DFT results

formula & symmetry & theory & bulk modulus divided by modulus of rigidity & longitudinal sound velocity [km s⁻¹] & transverse speed of sound [km s⁻¹] & Debye velocity [km s⁻¹] & Debye temperature θ$_D$ [K] & minimum phonon thermal conductivity [W m-1 K-1] \\
\hline
CsSi$_2$BO$_6$ & I4$_1$/acd, tetragonal & r²SCAN & 1.68 & 6.88 & 3.96 & 4.40 & 547 & 1.4 \\